DFT results

ordered Na0.5Li0.5RuO3 (C2)
functional: DFT-r2SCAN
formation energy: -1.4 eV atom⁻¹

NbFe2Au8 (C2/m)
functional: DFT-HSE06
remark: doubtful: it includes the strain energy of another functional's geometry
formation energy: 0.0 eV atom⁻¹

CsGaCl3 (Pm-3m), started as P1
functional: DFT-PBEsol
formation energy: -1.5 eV atom⁻¹

ZnSnGeO5 (C2/c)
functional: DFT (LDA)
remark: doubtful: it includes the strain energy of another functional's geometry
formation energy: -1.9 eV atom⁻¹

Ba2IrAu (R3m)
functional: TM
remark: doubtful: it includes the strain energy of another functional's geometry
formation energy: -0.2 eV atom⁻¹

Ga3PAs2 (Immm)
functional: DFT-r2SCAN
formation energy: 0.0 eV atom⁻¹

Li2ZnSi (F-43m)
functional: WC
formation energy: -0.3 eV atom⁻¹

Rh2CuAl (P2/m)
functional: DFT (LDA)
remark: doubtful: it includes the strain energy of another functional's geometry
formation energy: -0.4 eV atom⁻¹

AuPd2CoSn2 (P3m1)
functional: PET-OMat-S (machine-learned potential)
formation energy: -0.2 eV atom⁻¹

ordered PbSnS1.5Te0.5 (Pmm2)
functional: PET-OMat-S (machine-learned potential)
formation energy: -0.4 eV atom⁻¹

Cd2SnPbAs2Sb2 (P1)
functional: SCAN
remark: doubtful: it includes the strain energy of another functional's geometry
formation energy: 0.0 eV atom⁻¹

Ti3SnO8 (Immm)
functional: DFT-r2SCAN
formation energy: -2.9 eV atom⁻¹